Relaxed structures from a DFT study of RhF3 adsorbed on Al/Rh-terminated RhAl(110) precovered with 3.0 Cl per nm²

They can include metastable forms and reference structures, such as a clean host or a free molecule. Learned potentials proposed many of the starting structures, and made any amorphous part.

A slab (Al32Cl3F3Rh33), relaxed in rev-vdW-DF2 with the first 32 atoms held:
71
Lattice="10.3569 0 0 -3.4523 9.7646 0 0 0 22.5" pbc="T T F"
Rh 0.863 1.221 6
Al 3.452 1.221 6
Rh 6.042 1.221 6
Al 8.631 1.221 6
Al 0 3.662 6
Rh 2.589 3.662 6
Al 5.178 3.662 6
Rh 7.768 3.662 6
Rh -0.863 6.103 6
Al 1.726 6.103 6
Rh 4.315 6.103 6
Al 6.905 6.103 6
Al -1.726 8.544 6
Rh 0.863 8.544 6
Al 3.452 8.544 6
Rh 6.042 8.544 6
Al 0 0 8.114
Rh 2.589 0 8.114
Al 5.178 0 8.114
Rh 7.768 0 8.114
Rh -0.863 2.441 8.114
Al 1.726 2.441 8.114
Rh 4.315 2.441 8.114
Al 6.905 2.441 8.114
Al -1.726 4.882 8.114
Rh 0.863 4.882 8.114
Al 3.452 4.882 8.114
Rh 6.042 4.882 8.114
Rh -2.589 7.324 8.114
Al 0 7.324 8.114
Rh 2.589 7.324 8.114
Al 5.179 7.324 8.114
Rh 0.874 1.219 10.23
Al 3.443 1.209 10.208
Rh 6.049 1.212 10.191
Al 8.627 1.235 10.222
Al 5.158 3.631 10.217
Rh 2.579 3.662 10.205
Rh 7.774 3.66 10.177
Rh -0.86 6.104 10.201
Al 1.74 6.097 10.228
Rh 4.318 6.103 10.164
Al 6.933 6.127 10.185
Rh 0.854 8.542 10.184
Al 3.457 8.538 10.248
Rh 6.045 8.549 10.221
Al -0.023 3.675 10.262
Al -1.709 8.536 10.258
Rh 6.057 4.903 12.092
Rh 7.749 0.073 12.248
Rh 4.298 2.372 12.183
Rh 9.403 2.449 12.244
Rh 0.898 4.915 12.249
Rh 2.606 7.277 12.233
Rh 7.782 7.278 12.241
Al -3.351 9.709 12.343
Rh -0.751 9.751 12.273
Al 1.642 2.531 12.411
Al 0.007 7.322 12.42
Al 1.802 9.704 12.373
Al 5.136 7.326 12.451
Al 6.822 2.489 12.666
Al -1.689 4.842 12.732
Al 3.523 4.886 12.764
Cl 9.377 0.74 14.23
Cl 2.59 1.554 14.29
F 6.502 2.727 14.433
F 4.091 4.721 14.503
F 8.249 4.915 14.512
Rh 6.19 4.818 14.624
Cl 6.089 7.084 14.694

A slab (Al32Cl3F3Rh33), relaxed in rev-vdW-DF2 with the first 32 atoms held:
71
Lattice="10.3569 0 0 -3.4523 9.7646 0 0 0 22.5" pbc="T T F"
Rh 0.863 1.221 6
Al 3.452 1.221 6
Rh 6.042 1.221 6
Al 8.631 1.221 6
Al 0 3.662 6
Rh 2.589 3.662 6
Al 5.178 3.662 6
Rh 7.768 3.662 6
Rh -0.863 6.103 6
Al 1.726 6.103 6
Rh 4.315 6.103 6
Al 6.905 6.103 6
Al -1.726 8.544 6
Rh 0.863 8.544 6
Al 3.452 8.544 6
Rh 6.042 8.544 6
Al 0 0 8.114
Rh 2.589 0 8.114
Al 5.178 0 8.114
Rh 7.768 0 8.114
Rh -0.863 2.441 8.114
Al 1.726 2.441 8.114
Rh 4.315 2.441 8.114
Al 6.905 2.441 8.114
Al -1.726 4.882 8.114
Rh 0.863 4.882 8.114
Al 3.452 4.882 8.114
Rh 6.042 4.882 8.114
Rh -2.589 7.324 8.114
Al 0 7.324 8.114
Rh 2.589 7.324 8.114
Al 5.179 7.324 8.114
Rh 0.873 1.207 10.174
Al 3.438 1.227 10.225
Rh 6.021 1.221 10.222
Al 8.609 1.183 10.178
Al 0.016 3.687 10.194
Rh 2.602 3.659 10.191
Rh 7.759 3.665 10.166
Rh -0.874 6.114 10.184
Al 1.735 6.114 10.198
Rh 4.336 6.108 10.203
Al 6.919 6.094 10.241
Al 3.455 8.543 10.243
Rh 6.047 8.53 10.245
Rh 0.863 8.553 10.192
Al 5.185 3.667 10.275
Al -1.739 8.544 10.291
Rh 9.491 2.409 12.073
Rh 7.796 0.02 12.245
Rh 2.562 0.08 12.239
Rh 0.877 4.927 12.171
Rh 2.568 7.286 12.224
Rh 4.215 2.45 12.261
Rh 6.153 4.873 12.265
Rh -2.526 7.191 12.296
Al 6.876 2.481 12.418
Al 3.484 4.872 12.379
Al -0.018 7.332 12.39
Al 5.093 7.381 12.445
Al 1.78 9.683 12.39
Al 1.654 2.502 12.648
Al -3.402 9.738 12.651
Al -1.634 4.75 12.776
Cl 4.167 0.756 14.274
Cl 6.249 6.596 14.3
F 1.313 2.722 14.414
F -0.099 0.293 14.45
F -1.379 4.252 14.524
Cl 7.477 1.501 14.619
Rh -0.738 2.244 14.605

A slab (Al32Cl3F3Rh33), relaxed in rev-vdW-DF2 with the first 32 atoms held:
71
Lattice="10.3569 0 0 -3.4523 9.7646 0 0 0 22.5" pbc="T T F"
Rh 0.863 1.221 6
Al 3.452 1.221 6
Rh 6.042 1.221 6
Al 8.631 1.221 6
Al 0 3.662 6
Rh 2.589 3.662 6
Al 5.178 3.662 6
Rh 7.768 3.662 6
Rh -0.863 6.103 6
Al 1.726 6.103 6
Rh 4.315 6.103 6
Al 6.905 6.103 6
Al -1.726 8.544 6
Rh 0.863 8.544 6
Al 3.452 8.544 6
Rh 6.042 8.544 6
Al 0 0 8.114
Rh 2.589 0 8.114
Al 5.178 0 8.114
Rh 7.768 0 8.114
Rh -0.863 2.441 8.114
Al 1.726 2.441 8.114
Rh 4.315 2.441 8.114
Al 6.905 2.441 8.114
Al -1.726 4.882 8.114
Rh 0.863 4.882 8.114
Al 3.452 4.882 8.114
Rh 6.042 4.882 8.114
Rh -2.589 7.324 8.114
Al 0 7.324 8.114
Rh 2.589 7.324 8.114
Al 5.179 7.324 8.114
Rh 0.862 1.22 10.181
Al 3.438 1.229 10.219
Rh 6.038 1.216 10.226
Al 8.612 1.185 10.188
Al 0.013 3.699 10.221
Rh 2.594 3.672 10.226
Rh 7.766 3.658 10.159
Rh -0.875 6.112 10.174
Al 1.73 6.112 10.206
Rh 4.308 6.098 10.206
Al 6.913 6.089 10.229
Rh 6.041 8.54 10.2
Rh 0.874 8.553 10.194
Al 5.188 3.657 10.254
Al 3.459 8.534 10.261
Al -1.744 8.561 10.258
Rh 9.458 2.429 12.093
Rh 2.543 0.083 12.234
Rh 4.233 2.432 12.247
Rh 6.095 4.899 12.237
Rh 0.81 4.999 12.198
Rh 4.353 9.76 12.246
Rh 2.494 7.313 12.253
Rh 7.755 7.287 12.251
Al -0.091 7.385 12.345
Al 5.173 7.326 12.379
Al 1.778 9.694 12.406
Al 6.874 2.486 12.452
Al 3.557 4.827 12.454
Al 1.639 2.515 12.603
Al -3.415 9.743 12.713
Al 8.647 4.824 12.837
Cl 4.114 0.768 14.265
Cl 2.464 5.735 14.286
F 1.312 2.707 14.373
F 10.206 0.339 14.493
Rh -0.756 2.303 14.621
F -1.386 4.305 14.565
Cl 7.431 1.645 14.699

A slab (Al32Cl3F3Rh33), relaxed in rev-vdW-DF2 with the first 32 atoms held:
71
Lattice="10.3569 0 0 -3.4523 9.7646 0 0 0 22.5" pbc="T T F"
Rh 0.863 1.221 6
Al 3.452 1.221 6
Rh 6.042 1.221 6
Al 8.631 1.221 6
Al 0 3.662 6
Rh 2.589 3.662 6
Al 5.178 3.662 6
Rh 7.768 3.662 6
Rh -0.863 6.103 6
Al 1.726 6.103 6
Rh 4.315 6.103 6
Al 6.905 6.103 6
Al -1.726 8.544 6
Rh 0.863 8.544 6
Al 3.452 8.544 6
Rh 6.042 8.544 6
Al 0 0 8.114
Rh 2.589 0 8.114
Al 5.178 0 8.114
Rh 7.768 0 8.114
Rh -0.863 2.441 8.114
Al 1.726 2.441 8.114
Rh 4.315 2.441 8.114
Al 6.905 2.441 8.114
Al -1.726 4.882 8.114
Rh 0.863 4.882 8.114
Al 3.452 4.882 8.114
Rh 6.042 4.882 8.114
Rh -2.589 7.324 8.114
Al 0 7.324 8.114
Rh 2.589 7.324 8.114
Al 5.179 7.324 8.114
Rh 0.857 1.227 10.235
Rh 6.034 1.228 10.19
Al 8.629 1.238 10.231
Rh 2.592 3.65 10.214
Al -0.007 3.654 10.215
Al 5.177 3.676 10.223
Rh 7.773 3.655 10.185
Rh -0.88 6.111 10.191
Al 1.698 6.078 10.203
Rh 4.319 6.099 10.169
Al -1.713 8.542 10.234
Rh 0.865 8.549 10.181
Rh 6.049 8.538 10.22
Al 3.466 8.566 10.186
Al 3.464 1.196 10.252
Al 6.897 6.118 10.257
Rh 2.61 7.31 12.095
Rh 7.76 0.013 12.179
Rh 4.342 2.456 12.23
Rh 0.803 4.872 12.182
Rh 6.014 4.909 12.232
Rh 9.439 2.545 12.276
Rh -2.507 7.328 12.282
Rh -0.816 9.674 12.253
Al 10.269 0.057 12.361
Al 1.82 2.38 12.407
Al 6.909 2.466 12.381
Al 8.573 4.941 12.39
Al 3.448 4.902 12.53
Al 5.159 0.007 12.657
Al 0.106 7.283 12.737
Al 5.161 7.32 12.694
Cl -2.406 9.053 14.241
Cl 0.55 2.755 14.306
F 4.69 7.648 14.444
F 2.167 9.507 14.389
F 0.543 7.239 14.519
Rh 2.613 7.447 14.627
Cl 3.013 5.224 14.864

A slab (Al32Cl3F3Rh33), relaxed in rev-vdW-DF2 with the first 32 atoms held:
71
Lattice="10.3569 0 0 -3.4523 9.7646 0 0 0 22.5" pbc="T T F"
Rh 0.863 1.221 6
Al 3.452 1.221 6
Rh 6.042 1.221 6
Al 8.631 1.221 6
Al 0 3.662 6
Rh 2.589 3.662 6
Al 5.178 3.662 6
Rh 7.768 3.662 6
Rh -0.863 6.103 6
Al 1.726 6.103 6
Rh 4.315 6.103 6
Al 6.905 6.103 6
Al -1.726 8.544 6
Rh 0.863 8.544 6
Al 3.452 8.544 6
Rh 6.042 8.544 6
Al 0 0 8.114
Rh 2.589 0 8.114
Al 5.178 0 8.114
Rh 7.768 0 8.114
Rh -0.863 2.441 8.114
Al 1.726 2.441 8.114
Rh 4.315 2.441 8.114
Al 6.905 2.441 8.114
Al -1.726 4.882 8.114
Rh 0.863 4.882 8.114
Al 3.452 4.882 8.114
Rh 6.042 4.882 8.114
Rh -2.589 7.324 8.114
Al 0 7.324 8.114
Rh 2.589 7.324 8.114
Al 5.179 7.324 8.114
Rh 0.86 1.234 10.212
Al 3.463 1.213 10.248
Rh 6.038 1.227 10.231
Al 8.645 1.229 10.231
Al -0.007 3.663 10.221
Rh 2.583 3.652 10.213
Al 5.173 3.675 10.23
Rh 7.764 3.653 10.209
Rh -0.885 6.115 10.19
Al 1.699 6.082 10.192
Rh 4.317 6.104 10.173
Al -1.714 8.54 10.229
Rh 0.866 8.547 10.171
Rh 6.051 8.539 10.177
Al 3.475 8.568 10.191
Al 6.877 6.106 10.258
Rh 2.572 7.337 12.09
Rh 4.278 2.518 12.249
Rh 0.792 4.913 12.187
Rh -0.855 9.732 12.213
Rh 4.355 9.761 12.185
Rh 9.448 2.538 12.26
Rh 5.939 4.922 12.268
Rh 7.742 7.34 12.254
Al 6.905 9.756 12.343
Al 6.968 2.417 12.425
Al 8.561 4.933 12.377
Al 1.769 2.399 12.457
Al 3.377 4.941 12.487
Al 5.162 0.011 12.597
Al -0.003 7.343 12.717
Al 5.132 7.314 12.789
Cl 5.792 3.194 14.273
F 2.11 9.55 14.349
Cl 0.446 2.282 14.37
F 0.413 7.32 14.498
F 4.564 7.606 14.509
Rh 2.473 7.471 14.618
Cl 2.707 5.217 14.797

A slab (Al32Cl3Rh32), relaxed in rev-vdW-DF2 with the first 32 atoms held:
67
Lattice="10.3569 0 0 -3.4523 9.7646 0 0 0 22.5" pbc="T T F"
Rh 0.863 1.221 6
Al 3.452 1.221 6
Rh 6.042 1.221 6
Al 8.631 1.221 6
Al 0 3.662 6
Rh 2.589 3.662 6
Al 5.178 3.662 6
Rh 7.768 3.662 6
Rh -0.863 6.103 6
Al 1.726 6.103 6
Rh 4.315 6.103 6
Al 6.905 6.103 6
Al -1.726 8.544 6
Rh 0.863 8.544 6
Al 3.452 8.544 6
Rh 6.042 8.544 6
Al 0 0 8.114
Rh 2.589 0 8.114
Al 5.178 0 8.114
Rh 7.768 0 8.114
Rh -0.863 2.441 8.114
Al 1.726 2.441 8.114
Rh 4.315 2.441 8.114
Al 6.905 2.441 8.114
Al -1.726 4.882 8.114
Rh 0.863 4.882 8.114
Al 3.452 4.882 8.114
Rh 6.042 4.882 8.114
Rh -2.589 7.324 8.114
Al 0 7.324 8.114
Rh 2.589 7.324 8.114
Al 5.179 7.324 8.114
Rh 0.868 1.214 10.183
Al 3.458 1.222 10.23
Rh 6.037 1.223 10.235
Al 8.628 1.218 10.218
Al 0.003 3.656 10.249
Rh 2.599 3.659 10.181
Rh 7.758 3.654 10.199
Rh -0.865 6.108 10.177
Al 1.729 6.102 10.215
Rh 4.329 6.106 10.197
Al 6.906 6.106 10.225
Rh 6.038 8.53 10.206
Rh 0.862 8.556 10.197
Al 5.169 3.671 10.274
Al -1.718 8.538 10.276
Al 3.457 8.542 10.251
Rh 0.88 4.907 12.239
Rh 2.562 7.275 12.23
Rh 7.861 0.012 12.26
Rh 2.575 0.077 12.272
Rh -0.837 2.368 12.255
Rh 4.218 2.447 12.279
Rh 6.131 4.907 12.263
Rh -2.54 7.233 12.276
Al 1.664 2.502 12.391
Al 6.816 2.516 12.406
Al -1.641 4.826 12.352
Al 3.468 4.874 12.414
Al -0.005 7.329 12.423
Al -3.38 9.698 12.354
Al 1.818 9.667 12.398
Al 5.078 7.374 12.472
Cl 4.217 0.777 14.285
Cl 7.871 1.64 14.286
Cl 6.255 6.556 14.317
